First-principles data

| crystal | case | functional | remark | result |
|---|---|---|---|---|
| zincite (zinc oxide) | S_O-Va_Zn associate, net charge -1, electron spin 1/2, roughly Cs local symmetry | DD-PBE0 on HSE06 geometries | this charge is never the stable one | combined contribution of all oxygen atoms to the net spin magnetisation 0.38 electrons; combined contribution of all sulfur atoms to the net spin magnetisation 0.55 electrons; combined contribution of all zinc atoms to the net spin magnetisation 0.07 electrons |
| m-zirconia | Si_Zr-Sr_Zr associate, spin-1/2 center with charge -1 and roughly C1 symmetry | PBEsol on HSE06 geometries | this charge is never the stable one | combined contribution of all oxygen atoms to the net spin magnetisation 1.01 electrons; combined contribution of all silicon atoms to the net spin magnetisation 0.00 electrons; combined contribution of all strontium atoms to the net spin magnetisation 0.01 electrons; combined contribution of all zirconium atoms to the net spin magnetisation -0.01 electrons |